{"formula": "Al4Hf12C9", "sg": "C2/m, No. 12", "xc": "r2SCAN meta-GGA", "D_calc [g/cm3]": 11.05, "cohesive energy [eV/atom]": 7.30, "DOS at the Fermi level [per eV per atom]": 0.171}
{"formula": "BeV2O6", "sg": "P-1", "xc": "r2SCAN+U", "D_calc [g/cm3]": 2.43, "energy relative to competing phases [meV atom⁻¹]": 43}
{"formula": "VZrGe", "sg": "I4/mmm, No. 139", "xc": "r2SCAN meta-GGA", "calculated electronic band gap [eV]": 0.0}
{"formula": "Sc7HfV7O29(CO3)", "sg": "Cm", "xc": "HSE06 hybrid DFT", "heat of formation [eV/atom]": -2.9}
{"formula": "Mn2GeSi4O12", "sg": "P-1, No. 2", "xc": "r2SCAN+U+rVV10", "bulk elastic modulus [GPa]": 81}
{"formula": "CuNiCa2As2(10-13) surface", "sg": "P-6m2, No. 187", "case": "treated as non-magnetic", "xc": "r2SCAN+rVV10", "surface energy [J m-2]": 1.2}
{"formula": "GeVO4", "sg": "I41md", "xc": "r2SCAN+U", "largest local moment [Bohr magnetons]": 0.82, "volume magnetization μ0M [T]": 0.00, "ferromagnetic stabilization energy relative to the lowest competing magnetic order [meV per magnetic atom]": -2}
{"formula": "Ta8N13", "sg": "C2/m, No. 12", "xc": "r2SCAN meta-GGA", "shear modulus G [GPa]": 113, "modulus of elasticity [GPa]": 297}
{"formula": "MgSnO3", "sg": "R3c", "xc": "HSE06 hybrid DFT", "calculated electronic band gap [eV]": 4.2, "experiment": "MgSnO3 (phase not stated): optical gap 3.38 eV (film, direct allowed, spray-deposited from 1:1 Mg:Sn solution, annealed at 500 C, Tauc plot)"}
{"formula": "GdBi23Cu8O48", "sg": "C2", "xc": "r2SCAN+U", "remark": "the magnetic order is undecided", "net magnetization [Bohr magnetons per atom]": 0.1}
{"formula": "VNbO4", "sg": "P21/c, No. 14", "xc": "r2SCAN+U", "D_calc [g/cm3]": 5.31, "energy relative to competing phases [meV atom⁻¹]": 19}
{"formula": "FeNiP6", "sg": "Pna21", "xc": "r2SCAN meta-GGA", "shear modulus G [GPa]": 117, "modulus of elasticity [GPa]": 276}